Formula; System; Functional; Remark; Result
rearranged form of amorphous SiO2 with OH; recoil ejection of H from the surface, 1.45 nm² slab at 0 K, outermost H with 1 bond to substrate O, launched at 7.065 eV along the outward normal, single run; r²SCAN molecular dynamics; a learned potential made the glass; "H kinetic energy perpendicular to the surface at 1.51 fs 5.73 eV; H kinetic energy perpendicular to the surface at 3.28 fs 3.01 eV; H kinetic energy perpendicular to the surface at 6.06 fs 0.96 eV; H kinetic energy perpendicular to the surface at 11.09 fs 0.29 eV; H kinetic energy perpendicular to the surface at 18.79 fs 0.17 eV"
(111) surface of copper, initially bare, with 18.2 hydrogen atoms added per square nanometer; recoil ejection of H from the surface, 2.491 eV H recoil perpendicular to and away from the surface, outermost site, 3 H–Cu surface bonds, cell area 0.66 nm², 0 K, one run; r²SCAN molecular dynamics; -; "H kinetic energy perpendicular to the surface at 2.55 fs 1.95 eV; H kinetic energy perpendicular to the surface at 5.75 fs 0.94 eV; H kinetic energy perpendicular to the surface at 10.77 fs 0.36 eV; H kinetic energy perpendicular to the surface at 16.95 fs 0.20 eV"